Simulation summary

The 237Np Mössbauer parameters of CsNpF4 (Pnma, no. 62) was studied in r2SCAN, where its Np Mössbauer isomer shift with respect to NpAl2 equals 37 mm/s.
The 237Np Mössbauer parameters of Tl2BiNpS4 (P2/m, no. 10) was studied in r²SCAN+rVV10, where its Np Mössbauer isomer shift with respect to NpAl2 equals 20 mm/s.
The 237Np Mössbauer parameters of Ra2CaNpO6 (C2/m, no. 12) was studied in r2SCAN, where its Np Mössbauer isomer shift with respect to NpAl2 equals -64 mm/s.
The 237Np Mössbauer spectrum of NpSi (Pnma) was studied in r2SCAN, where its Np Mössbauer isomer shift with respect to NpAl2 equals 9 mm/s.
The 237Np Mössbauer parameters of TlNpSn2I8 (P2/m, no. 10) was studied in r2SCAN, where its Np Mössbauer isomer shift with respect to NpAl2 equals 28 mm/s.
Within r²SCAN+rVV10, the 237Np Mössbauer parameters of NpGe2F8 (C2/m, no. 12) is found to have a Np Mössbauer isomer shift with respect to NpAl2 of 0.00 mm/s.
Within r2SCAN, the 237Np Mössbauer spectrum of Ca3NpPu2N6 (C2/m) is found to have a Np Mössbauer isomer shift with respect to NpAl2 of -24 mm/s.
The 237Np Mössbauer parameters of CsK2NpCl6 (P21/c, no. 14) was studied in r2SCAN, where its Np Mössbauer isomer shift with respect to NpAl2 equals 30 mm/s.